Formula  Space group  Case  Theory  Remark  Result
Ag1 In1 Li2  F-43m  -  WC  -  mean density of states in a window of roughly ±0.2 eV centred on E_F 0.320 states/eV per atom; mean carrier speed at the Fermi energy 10.38 10⁵ m/s
Al2 Co1 Dy1  Cmcm  -  PBEsol  -  mean density of states in a window of roughly ±0.2 eV centred on E_F 2.224 states/eV per atom; spin polarization ratio near the Fermi energy -73.48 %; largest atomic spin magnetic moment 4.729 Bohr magnetons
C1 Nb6  P-31m  -  PBEsol  -  mean density of states in a window of roughly ±0.2 eV centred on E_F 0.979 states/eV per atom
Pt4 Rh3  Immm  P = 8 GPa  MGGAC  -  mean density of states in a window of roughly ±0.2 eV centred on E_F 1.614 states/eV per atom
Hf2ZrTiN4  C2/m  -1% uniaxial strain along [100]  LDA  -  mean density of states in a window of roughly ±0.2 eV centred on E_F 0.367 states/eV per atom
Cu3 Ni3 Sn2  Pm  +2.4% (010) biaxial strain, out-of-plane dimension fixed  r²SCAN  -  mean density of states in a window of roughly ±0.2 eV centred on E_F 0.498 states/eV per atom; strain energy 14.80 meV/atom; avg. in-plane stress (+ = tension) 7.183 GPa
USi2 (uranium disilicide)  P6/mmm  -  r²SCAN  doubtful: the cell's symmetry or starting geometry may have kept it from a lower structure  mean density of states in a window of roughly ±0.2 eV centred on E_F 0.870 states/eV per atom; mean carrier speed at the Fermi energy 3.626 10⁵ m/s
Hg1 Pb4 Se1 Te4  I4mm  -  PBEsol  -  mean density of states in a window of roughly ±0.2 eV centred on E_F 0.295 states/eV per atom
P1 Sb1 Zn1  R3m  -  PBEsol  -  mean density of states in a window of roughly ±0.2 eV centred on E_F 0.288 states/eV per atom; mean carrier speed at the Fermi energy 9.649 10⁵ m/s; Hill-averaged shear modulus G_H 27.78 GPa; modulus of elasticity (Hill average) 74.11 GPa; elastic modulus C11 103.9 GPa; elastic modulus C12 55.70 GPa
La3 N2 Sn1  I4/mmm  P = 2 GPa  PBEsol  -  mean density of states in a window of roughly ±0.2 eV centred on E_F 0.579 states/eV per atom
BaBiO3 (barium bismuthate)  Pm-3m  -  LDA  -  mean density of states in a window of roughly ±0.2 eV centred on E_F 0.156 states/eV per atom
Ge1 N1 Sc3  Pm-3m  -  PBEsol  -  mean density of states in a window of roughly ±0.2 eV centred on E_F 0.568 states/eV per atom